First-principles data

Within HSE06 on r2SCAN geometries, an O atom (neighbours Ga at 1.83 Å (which has 3 O), Zn at 1.94 Å (4 O), Zn at 1.99 Å (4 O), In at 2.53 Å (5 O); 2.96 Å from the defect) at an O vacancy (charge +1; the missing O was bonded to 1 Ga and 2 Zn; nearest metals Ga at 1.7 Å, Zn at 1.9 Å, Zn at 2.8 Å, Ga at 3.3 Å and Zn at 3.4 Å) in amorphous In-Ga-Zn oxide (In:Ga:Zn = 1:1:4) (remark: a learned potential made the glass; this form is never the stable one in HSE06) is found to have a s contribution to the local spin moment in the PAW sphere of 0.004 electrons and a p-orbital spin population in the atom's PAW sphere of 0.058 electrons.

Within HSE06 on r2SCAN geometries, an H atom (neighbours Zn at 1.79 Å (which has 4 O); nearest O at 2.00 and 2.31 Å) with the most spin in its sphere at interstitial H (charge 0; as H on metal; nearest metals Zn at 1.8 Å, Ga at 2.3 Å, Zn at 2.4 Å, Ga at 2.5 Å and Ga at 3.3 Å) in a-InGaZnO4 (cooling rate 270 K/ps) (remark: a learned potential made the glass; the structure isn't a minimum in HSE06; this form is never the stable one in HSE06) is found to have a s contribution to the local spin moment in the PAW sphere of 0.277 electrons.